* (10-11) K1 Sc1 Te2 surface (space group R-3m): r2SCAN+rVV10 surface energy γ 0.5 J m-2
* (1-10) ZnGe₂(NH₃)₂(CH₃)₂SeS₃ surface (space group P1): r²SCAN (remark: perhaps lowered by a distortion) surface energy γ 0.1 J m-2
* MoC (space group I41md), (001) surface: r²SCAN surface energy γ 3.0 J m-2
* LaMoN3 (space group C2/c), (22-1) surface: r²SCAN surface energy γ 1.1 J m-2
* Ti4MnIn3 (space group P4/mmm), (310) surface: r²SCAN surface energy γ 1.6 J m-2
* (101) chalcopyrite ZnGeSb₂ surface: r2SCAN+rVV10 surface energy γ 0.7 J m-2
* Mn4CoGe (space group P42/mmc), (100) surface: r²SCAN (remark: perhaps lowered by a distortion) surface energy γ 1.5 J m-2
* LiBe4P3 (space group I4mm), (001) surface: r²SCAN (remark: may be polar) surface energy γ 0.4 J m-2
* (11-20) Ag1 O1 Rb3 surface (space group P6₃/mmc): r²SCAN surface energy γ 0.1 J m-2
* arsenolite (As₄O₆) (space group Fd-3m), (111)-oriented surface: r²SCAN surface energy γ 0.1 J m-2
* (100) Al3 Pt2 Si1 surface (space group P4/nmm): r²SCAN surface energy γ 1.4 J m-2
* (110) O1 V1 surface (space group Pbcm): r²SCAN surface energy γ 1.7 J m-2
* AgHg2InTe4 (space group Pmn21), (010) surface: r2SCAN+rVV10 surface energy γ 0.2 J m-2
* Pd2HgPb (space group Fm-3m), (211) surface: r²SCAN surface energy γ 0.7 J m-2
* (100) Fe2 S8 Si1 Zn3 surface (space group P2₁): r²SCAN surface energy γ 0.3 J m-2
* TaCoAs2 (space group P63/mmc), (10-11) surface, no spin: r²SCAN surface energy γ 1.6 J m-2
* HfFe2Si2 (space group Pbcm), (110) surface: r²SCAN surface energy γ 2.1 J m-2
* (01-12) F6 K1 P1 surface (space group R-3): r²SCAN surface energy γ 0.2 J m-2
* (10-13) Cr1 Li1 S2 surface (space group P6₃mc): r²SCAN (remark: may be polar) surface energy γ 0.9 J m-2
* V11MnGa6N6 (space group P31m), (0001) surface: r²SCAN surface energy γ 2.2 J m-2
* (10-14) Al1 Mn3 Th2 surface (space group R-3m): r²SCAN surface energy γ 1.5 J m-2
* (001) ordered Mn₂Co₄SiAs₀.₅P₀.₅ surface (space group P4/mmm): r²SCAN surface energy γ 2.1 J m-2
* HgReCl6 (space group P-31c), (11-26) surface: r2SCAN+rVV10 surface energy γ 0.2 J m-2
* (111) Hf9 Zn7 surface (space group Pm-3m): r²SCAN surface energy γ 2.0 J m-2